Simulation summary

crystal & case & functional & remark & result \\
\hline
α-cristobalite SiO2(101) with 4.9 single silanols per nm² & band of the O-H stretch of OH bonded to Si (one mode per cell) at the reacting site before the step Zr-O-H* + HfCl4 → Zr-O-HfCl3* + HCl (earlier: ZrCl4 binds at O-H and loses Cl as HCl, then H2O replaces the grafted group's Cl with OH, releasing HCl (three times)), 1.6 nm² cell & DFT (PBEsol) & such values missed their lab check in r2SCAN+rVV10 & harmonic wavenumber 3670 cm-1 \\
amorphous InGaZnO_x (In/Ga/Zn molar ratio 4/1/1) & In atom (bonded to 5 O; to 4 O without the defect; 3.97 Å from the defect) at an O vacancy with one H 2.5 Å away (charge -1; as H on metal; the missing O was bonded to 4 In; the metals nearest to the vacant site are In at 1.9 Å, In at 2.0 Å, In at 2.0 Å, In at 2.4 Å and In at 3.7 Å) & LAK on r2SCAN geometries & such values missed their lab check, which had only other elements; a learned potential made the glass; the structure isn't a minimum in HSE06; it may ionize in a larger cell; metals trap two of the electrons, and in HSE06 such forms are almost never as stable as charge +1; includes a lasting rearrangement of the glass & quadrupole coupling C_Q of ¹¹⁵In 233 MHz \\
β-gallium(III) oxide & Vac_{Ga}-S_{O} associate, on the Ga site with 4 O neighbours at a mean 1.84 Å and the O site with 3 Ga neighbours at a mean 1.87 Å, net spin 0 μB at charge +3 and 1 μB at charge +2 & DD-r2SCAN & it has rearranged away from the named sites; the same atoms are lower as another defect; one charge is never the lowest (negative U); such values missed their lab check & vertical photoionization energy (electron release from charge +2) 3.14 eV \\
amorphous In-Ga-Zn oxide (In:Ga:Zn = 3:2:1) & 17 non-hydroxyl O atoms (those within 4 Å of the defect) at an O vacancy holding two H (charge +2; as one H on metal and a hydroxyl; the missing O was bonded to 3 In and 1 Ga; nearest metals In at 2.1 Å, In at 2.2 Å, Ga at 2.4 Å, In at 2.4 Å and Ga at 3.7 Å) & DFT (r2SCAN) & not checked against measurements; a learned potential made the glass; without the cell's charged background, about 0.2 eV higher per unit of positive charge & mean initial-state O 1s binding-energy shift (relative to the same atoms without the defect) 0.15 eV \\
a Si dangling bond (backed by three N) with added SH near the interface of Si3N4 on the polar faces of GaN & 5.1 Å into the amorphous Si3N4 from interface 2, the N face, (000-1), of GaN against Si3N4 & TASK & one site in one model; a lower structure may be missing; the passivant also bonds to other atoms; its rebonding leaves an atom further out short of a bond; its depth differs with its charge; the same calculation in HSE06 missed its lab check & transition level above valence band of GaN (+2/0) 1.19 eV \\
Mo(110) with O chemisorbed in threefold hollow sites at θ_O = 0.5 ML, (2×1) & etch step *Mo + *OH + HF(g) → *Mo-F + H2O(g) (HF turning OH into H2O; once the site has reacted with 1 HF), 1.12 nm² cell & r2SCAN+rVV10 & not checked against measurements & reaction energy (from the separated reactants to the separated products, at the best site found) 0.10 eV \\
aqueous conversion of [Sc(C2H7O7P2)(H2O)6]²⁺ (square antiprismatic, singlet, ligand bound by 2 phosphoryl O, protonated at alcohol O and phosphoryl O ×3) to [Sc(C2H7O7P2)(H2O)7]²⁺ (square antiprismatic, singlet, ligand bound by 1 phosphoryl O, protonated at alcohol O and phosphoryl O ×3) & balanced by liquid water; ligand, in any protonation state: 1-hydroxyethane-1,1-diphosphonate & LC-ωPBE-D3(BJ)/SMD//B3LYP-D4 with no outer waters & not checked against measurements & standard Gibbs energy change at 25 °C 22.8 kJ/mol \\
6-atom Pt cluster on θ-TaN(0001) with a full layer of NH in the sites of the next N & unreacted with the surface & r2SCAN+rVV10 & this method missed its lab check; a lower flat form between the capping groups may have been missed; a larger cell may hold a lower, longer shape; rests on an intact structure that is metastable against reacting with the surface; the program warned about an electronic state; the slab's magnetism may be an artefact; an idealized termination & energy of the heaped or upright form less the flat-lying form -0.92 eV \\
Rh(acac)3* → Rh(CH3C(O)CHC(CH2)O)(acac)2* + H* on Al-modified Rh(111) (Al coverage 11.4 nm⁻²) & 1.57 nm² cell, acac: acetylacetonate & RPBE//rev-vdW-DF2 & the surface itself rearranges; the layer has a lower arrangement that the search missed; the search may have missed a lower arrangement of the layer & activation barrier from the adsorbed reactant 0.93 eV \\
gaseous MoH4 & name: molybdenum tetrahydride & binary-encounter-Bethe (BEB) theory on G0W0 levels//ωB97X-D3(BJ) & not checked against measurements & total electron-impact ionization cross section at 70 eV 7.72 Å²; total electron-impact ionization cross section at 100 eV 7.33 Å²; total electron-impact ionization cross section at 200 eV 5.67 Å²; total electron-impact ionization cross section at 500 eV 3.27 Å²; total electron-impact ionization cross section at 1000 eV 1.97 Å² \\
indium(III) phosphide (InP) & Ag_{In}, in its lowest form at each charge & DFT (r2SCAN) & - & isotropic principal value of the elastic dipole (positive if it expands the crystal) (charge -2, Fermi level at the valence band top) -1.9 eV \\
interfacial diffusion of Si along the N-terminated Rh(111)–TiN(111) coincidence boundary & matched at 16:13 surface cells, rotated by 13.9°, TiN strained by -0.4% and -0.4% & RPBE & the same calculation in r2SCAN missed its lab check; an idealized interface & segregation energy from its most stable site in bulk Rh (negative if bound) -0.21 eV \\